{"formula": "initially bare Si(100), with buckled dimers (p(2×2)), after adding 16.9 F per nm²", "case": "one impact of a neutral 25 eV Ar atom, incident along the normal, aimed at a point 0.1 Å from the highest Si atom, on a line that passes 1.43 Å from F 0.7 Å above the top and 1.53 Å from F 0.7 Å above the top, slab at 0 K, depths below the host's highest atom, negative above it", "xc": "r²SCAN molecular dynamics", "remark": "the total energy wasn't well conserved; one trajectory, not a mean", "slab kinetic energy at 1.2 fs [eV]": 0.00, "slab kinetic energy at 7.1 fs [eV]": 0.00, "slab kinetic energy at 13 fs [eV]": 0.03, "slab kinetic energy at 20.4 fs [eV]": 1.67, "slab kinetic energy at 24.6 fs [eV]": 6.52, "slab kinetic energy at 50.2 fs [eV]": 14.14}
{"formula": "fluorinated monoclinic HfO₂(1̄11) surface with 18.3 F atoms per nm²", "case": "one impact of a neutral 50 eV Ar atom, at 75° polar incidence onto a 0 K slab, trajectory passing 0.66 Å from F 1.8 Å over the top and 1.29 Å from F 1.0 Å over the top, depths measured from the host's highest atom, positive downward, negative above", "xc": "r²SCAN molecular dynamics", "remark": "one trajectory, not a mean", "slab kinetic energy at 0.8 fs [eV]": 0.00, "slab kinetic energy at 5 fs [eV]": 0.00, "slab kinetic energy at 9.2 fs [eV]": 0.00, "slab kinetic energy at 13.4 fs [eV]": 0.01, "slab kinetic energy at 17.6 fs [eV]": 0.01, "slab kinetic energy at 21.8 fs [eV]": 0.01}